CdCu₂GeTe₃Se (Cm, #8), (010) slab | RPBE (remark: on (010), next to Cu) | dissociative adsorption barrier of gas-phase H₂ (RPBE): 0.97 eV | transition-state energy ETS for dissociative adsorption of H₂ with the RPBE functional: 0.97 eV